First-principles data

[ωB97M-V/SMD//B3LYP-D4] second transition state in the aqueous cleavage of the Si-Si bond of SiH2(OH)-Si(GeH3)3 (a cluster model of SiGe) by HF, 3 further explicit waters, etchant at 1 mol/L, associative path; at this point: Si-Si breaks: bond order (Wiberg) of the Si–Si linkage to the departing fragment = 0.15, IAO charge on the central Si atom = 1.40 e, net atomic charge of the leaving Si from IAO population analysis = -0.38 e
[ωB97M-V/SMD//B3LYP-D4] transition state in the aqueous oxidation of the Si-Si bond of Si(OH)3-SiH3 (a cluster model of silicon) by ClO⁻, 3 further explicit waters, etchant at 1 mol/L, one-step oxidation; at this point: 2 Si-O bonds form, Si-Si breaks and O-Cl breaks: bond order (Wiberg) of the Si–Si linkage to the departing fragment = 0.86, IAO charge on the central Si atom = 1.53 e, net atomic charge of the leaving Si from IAO population analysis = 0.26 e, Wiberg bond order of the Si–O bond being formed = 0.22
[ωB97M-V/SMD//B3LYP-D4] the second transition state in the aqueous cleavage of the Si-Si bond of SiH2(OH)-Si(GeH3)3 (a cluster model of SiGe) by OH⁻, 3 further explicit waters, etchant at 1 mol/L, associative path; at this point: Si-Si breaks: bond order (Wiberg) of the Si–Si linkage to the departing fragment = 0.34, IAO charge on the central Si atom = 1.26 e, net atomic charge of the leaving Si from IAO population analysis = -0.27 e
[ωB97M-V/SMD//B3LYP-D4] second intermediate in the aqueous oxidation of the Si-Si bond of Si(OH)-Si at a corner of a ten-atom cage cut from silicon and capped with H, as on a (111) face (a cluster model of silicon) by H2O2, 3 further explicit waters, etchant at 1 mol/L, multistep oxidation; at this point: adduct: bond order (Wiberg) of the Si–Si linkage to the departing fragment = 0.79, IAO charge on the central Si atom = 0.66 e, net atomic charge of the leaving Si from IAO population analysis = 0.12 e
[ωB97M-V/SMD//B3LYP-D4] aqueous SiH2-SiH2 in the ring SiH2(SiH2)5, pre-attack state, target bond denoted by the dash: bond order (Wiberg) of the Si–Si linkage to the departing fragment = 1, IAO charge on the central Si atom = 0.22 e, net atomic charge of the leaving Si from IAO population analysis = 0.22 e, ε_HOMO = -9.508 eV, ε_LUMO (orbital may be diffuse) = 0.819 eV
[ωB97M-V/SMD//B3LYP-D4] second intermediate in the aqueous cleavage of the Si-Si bond of SiH2(OH)-Si(OH)3 (a cluster model of silicon) by HF2⁻, 3 further explicit waters, etchant at 1 mol/L, associative path; at this point: adduct: bond order (Wiberg) of the Si–Si linkage to the departing fragment = 0.76, IAO charge on the central Si atom = 1.06 e, net atomic charge of the leaving Si from IAO population analysis = 1.30 e
[ωB97M-V/SMD//B3LYP-D4] intermediate in the aqueous oxidation of the Si-Si bond of SiH(OSiH3)2-SiH3 (a cluster model of silicon's native oxide) by HO2⁻, 3 further explicit waters, etchant at 1 mol/L, multistep oxidation; at this point: adduct: bond order (Wiberg) of the Si–Si linkage to the departing fragment = 0.86, IAO charge on the central Si atom = 1.23 e, net atomic charge of the leaving Si from IAO population analysis = 0.29 e
[ωB97M-V/SMD//B3LYP-D4] intermediate in the aqueous oxidation of the Si-Si bond of Si(OH)3-SiH3 (a cluster model of silicon) by H2O2, 6 further explicit waters, etchant at 1 mol/L, multistep oxidation; at this point: adduct: bond order (Wiberg) of the Si–Si linkage to the departing fragment = 0.82, IAO charge on the central Si atom = 1.52 e, net atomic charge of the leaving Si from IAO population analysis = 0.25 e
[ωB97M-V/SMD//B3LYP-D4] first transition state in the aqueous oxidation of the Si-Si bond of SiF-Si under the dimer of a nine-atom cage cut from Si(100) and capped with H (a cluster model of silicon) by HO2⁻, 3 further explicit waters, etchant at 1 mol/L, multistep oxidation; at this point: Si-O forms: bond order (Wiberg) of the Si–Si linkage to the departing fragment = 0.95, IAO charge on the central Si atom = 0.65 e, net atomic charge of the leaving Si from IAO population analysis = 0.21 e, Wiberg bond order of the Si–O bond being formed = 0.13
[ωB97M-V/SMD//B3LYP-D4] the second transition state in the aqueous cleavage of the Si-Si bond of Si(SiH3)2(OH)-SiH3 (a cluster model of silicon) by water (helped by HF), 3 further explicit waters, etchant at 1 mol/L, associative path; at this point: Si-Si breaks and 2 H transfers: bond order (Wiberg) of the Si–Si linkage to the departing fragment = 0.10, IAO charge on the central Si atom = 1.00 e, net atomic charge of the leaving Si from IAO population analysis = -0.26 e
[ωB97M-V/SMD//B3LYP-D4] first intermediate in the aqueous cleavage of the Si-Si bond of Si(SiH3)(OH)2-SiH3 (a cluster model of silicon) by F⁻ with NH4⁺, 3 further explicit waters, etchant at 1 mol/L, its parts already together, associative path; at this point: adduct: bond order (Wiberg) of the Si–Si linkage to the departing fragment = 0.90, IAO charge on the central Si atom = 1.14 e, net atomic charge of the leaving Si from IAO population analysis = 0.29 e, WBI(Si–F, new bond) = 0.40
[ωB97M-V/SMD//B3LYP-D4] the intermediate in the aqueous oxidation of the Si-Si bond of SiH3-SiH3 (a cluster model of silicon) by H2O2, 3 further explicit waters, etchant at 1 mol/L, multistep oxidation; at this point: adduct: bond order (Wiberg) of the Si–Si linkage to the departing fragment = 0.99, IAO charge on the central Si atom = 0.48 e, net atomic charge of the leaving Si from IAO population analysis = 0.35 e, WBI(Si–O, new bond) = 0.25
[ωB97M-V/SMD//B3LYP-D4] aqueous SiH2(OH)-SiF3, before any attack on the bond shown by the dash: bond order (Wiberg) of the Si–Si linkage to the departing fragment = 0.88, IAO charge on the central Si atom = 0.85 e, net atomic charge of the leaving Si from IAO population analysis = 1.65 e, ε_HOMO = -10.710 eV, ε_LUMO (orbital may be diffuse) = 0.582 eV
[ωB97M-V/SMD//B3LYP-D4] first transition state in the aqueous oxidation of the Si-Si bond of SiH2(OH)-SiH2OH (a cluster model of silicon) by peracetic acid, 3 further explicit waters, etchant at 1 mol/L, multistep oxidation; at this point: Si-O forms and 2 H transfers: bond order (Wiberg) of the Si–Si linkage to the departing fragment = 0.92, IAO charge on the central Si atom = 0.79 e, net atomic charge of the leaving Si from IAO population analysis = 0.81 e, Wiberg bond order of the Si–O bond being formed = 0.32
[ωB97M-V/SMD//B3LYP-D4] intermediate in the aqueous oxidation of the Si-Si bond of Si(SiH3)(OH)2-SiH3 (a cluster model of silicon) by peracetic acid with HF, 3 further explicit waters, etchant at 1 mol/L, its parts already together, multistep oxidation; at this point: adduct: bond order (Wiberg) of the Si–Si linkage to the departing fragment = 0.88, IAO charge on the central Si atom = 1.06 e, net atomic charge of the leaving Si from IAO population analysis = 0.33 e
[ωB97M-V/SMD//B3LYP-D4] first transition state in the aqueous oxidation of the Si-Si bond of Si(SiH3)2(OH)-SiH3 (a cluster model of silicon) by HO2⁻, 4 further explicit waters, etchant at 1 mol/L, multistep oxidation; at this point: Si-O forms: bond order (Wiberg) of the Si–Si linkage to the departing fragment = 0.93, IAO charge on the central Si atom = 0.61 e, net atomic charge of the leaving Si from IAO population analysis = 0.33 e, Wiberg bond order of the Si–O bond being formed = 0.17